H-capped Si(100)-(2×1) dimer surface, one H per dimer atom, after I substitution of 0.8 H per square nanometre, removal of one surface atom as SiI(g), 1.18 nm² cell | HSE06//r²SCAN+rVV10 (remark: not checked against measurements; an upper bound) | removal energy (at the easiest site found, with any ligands taken from the surface) 6.19 eV
isolated neutral Ti–Ru atom pair, lowest electronic state found, classical scattering by the repulsive part of the potential, by centre-of-mass energy | scalar-relativistic MP2 (remark: not checked against measurements; less sure, as one determinant describes the pair poorly; far from CCSD(T), as second order isn't enough) | momentum-transfer cross section (at 100 eV) 3.51 Å² | momentum-transfer cross section (at 300 eV) 2.33 Å² | momentum-transfer cross section (at 1000 eV) 1.34 Å² | momentum-transfer cross section (at 3000 eV) 0.685 Å²
atomic Ti adsorbed on Si-terminated C54-TiSi2(111) | r²SCAN+rVV10//rev-vdW-DF2 (remark: the same calculation in rev-vdW-DF2 missed its lab check) | formation energy (against Ti(s)) -0.38 eV
Pca2_1 HfO$_{2}$ (111) slab in vacuum (4 cation layers), polar axis c, bare | r²SCAN+rVV10 (remark: not checked against measurements; the k-mesh can miss a band edge) | electron affinity (from the bulk band edge, polarization's positive face) 1.54 eV | electron affinity (from the bulk band edge, polarization's negative face) 3.30 eV
OH-terminated amorphous SiO$_{2}$ (4.1 OH nm⁻²), HfCl4 adsorbed on a full inhibitor layer of acetic acid (bound by AcOH + OH* → C2H3O2* + H2O; 3.4 per nm²), less one molecule per cell,, 1.45 nm² cell, gas at 10 Pa | transition-state theory on optB88-vdW//r²SCAN+rVV10 (remark: not checked against measurements; one patch of a glass that a learned potential made; the slab has a lower form; with estimated vibrations) | log10 of the equilibrium fractional coverage by the intact molecule, ignoring reactions (250 °C) -1.6
vacuum-separated Hf$_{0.5}$Zr$_{0.5}$O$_{2}$ (100) slab containing 8 cation planes and constructed from the tetragonal structure (space group P42/nmc), indexed on a 3.6 × 3.6 × 5.2 Å cell, Hf and Zr in alternate planes, with 2 H2O taken up on each face per 37 Å² cell | PBEsol on r²SCAN+rVV10 geometries (remark: not checked against measurements) | energy relative to the bulk monoclinic (P21/c) phase and free H2O at 0 K 131.4 meV per cation | energy of the crystal that it was cut from relative to the bulk monoclinic (P21/c) phase 106.7 meV per cation
Si-C bond-breaking step in wet etching of low-k SiCOH (modeled by the Si(OH)$_{3}$-CH$_{3}$ cluster) by HF in water, 3 further explicit waters, etchant at 1 mol/L, associative path | DLPNO-CCSD(T)/CBS//B3LYP-D4 plus ωB97M-V/SMD solvation (remark: this method missed its lab check; the change with temperature is unreliable) | log10 of the Eyring rate per bond in s⁻¹ (80 °C, 1 mol/L of etchant) -13.8
C vacancy near the interface of SiO2 on 4H-SiC(11-20), 6.8 Å into the 4H-SiC from interface 2, at a site bonded to 4 Si, Fermi level at the VBM of 4H-SiC, against graphite | HISS (remark: one site in one model; not checked against measurements) | formation energy (charge +2) 1.39 eV | formation energy (charge +1) 3.30 eV | formation energy (charge 0) 5.29 eV | formation energy (charge -1) 8.50 eV | formation energy (charge -2) 11.59 eV
short-circuited Pt(111)/Hf$_{0.5}$Zr$_{0.5}$O$_{2}$(111)/Pt(111) capacitor with the film in the ferroelectric Pca2_1 phase, 6 cation planes thick, ordered alloy, fcc Pt strained to fit the film, abrupt single-domain model, polarization counted from cubic fluorite, polarized from bottom to top, with one O vacancy just above cation plane 1 from the bottom (by its place in the cubic fluorite), on a site that is fourfold in the bulk, one per 45 Å², neutral cell | RPBE on r²SCAN+rVV10 geometries (remark: not checked against measurements; an electrode reconstructed) | vacancy formation energy (relative to O2 at 0 K, uncorrected) 2.70 eV
bare bixbyite In2O3(111), reaction In(OiPr)3* + 3 H* (on O) → In vacancy holding 3 H + In(OiPr)3(g) at a top In atom (originally bonded to 5 O), 1.78 nm² cell | ωB97M-V//r²SCAN+rVV10 (remark: not checked against measurements; a state may be metastable) | desorption energy of the etch product 4.71 eV
copper (No. 225), in compression along [100], other stresses relaxed | GGA-PBEsol | true compressive stress (at 10% compressive strain) 3.83 GPa | true compressive stress (at 12% compressive strain) 3.39 GPa
surface step NH$_{3}$* + Cl* → NH$_{2}$* + HCl* on the (321) face of molybdenum | optB88-vdW//rev-vdW-DF2 (remark: not checked against measurements) | reaction energy (each species adsorbed separately) 1.50 eV
Mo-substitutional Al in freestanding ML 2H-MoSe$_{2}$ | rev-vdW-DF2 (remark: not checked against measurements) | formation energy when neutral (from fcc Al and bcc Mo) 2.80 eV
low-density a-InGaZnO$_{4}$ (ρ = 5.53 g/cm³), O atom (bonded to 2 In, 1 Ga and 1 Zn at 2.02 to 2.13 Å), defect-free, quenched sample 6 | LAK on r²SCAN geometries (remark: such values missed their lab check; a learned potential made the glass) | quadrupole coupling C_Q of ¹⁷O -2.30 MHz
monoclinic zirconium oxide, interstitial gold (Au$_{i}$) | r²SCAN with HSE06 band edges (remark: a further charge may be stable; a lower state may be missing; the carriers may be the host's own) | highest stable charge 3 e | lowest stable charge -1 e
gas-phase reaction Al(iPr-amd)(CH3)2 → Al(CH3CH(CH2)NC(CH3)NCH(CH3)CH3)(CH3) + CH4, iPr-amd: N,N'-diisopropylacetamidinate | rev-vdW-DF2//PBE0-D3(BJ) (remark: not checked against measurements) | reaction enthalpy at 298 K 122.8 kJ/mol